a-Al2O3 (7.2 F/nm²), surface Al atom (bonded to 2 F and 3 O; 1.5 Å below the surface's top heavy atom) | PBEsol ΔSCF on r2SCAN+rVV10 geometries (remark: its lab check passed, but had no case like this; one small patch, and a learned potential made the glass; the surface is metastable, as it has a lower form; its calibration, in a metal, may not carry over) | Al 2p3/2 CEBE (vs. vacuum, calibrated to one measured line) 80.81 eV